First-principles data

Formula & System & Theory & Remark & Surface-normal component of the infrared intensity per cell [km/mol] \\
\hline
α-cristobalite SiO2(101) with 4.9 single silanols per nm² & band of the rock of CH3 bonded to C (mixed with the Si-O stretch of O bonded to Mo and Si; Mo-O stretch of O bonded to Mo and Si; the lower in wavenumber of 2 such; one mode per cell) at the reacting site after the step O-MoCl4* + AlEt3 → O-MoEtCl3* + AlEt2Cl (earlier: MoCl5 binds at O-H and loses Cl as HCl), 1.6 nm² cell & DFT (PBEsol) & not checked against measurements; another conformer than in r2SCAN+rVV10; the product may have lower forms & 45 \\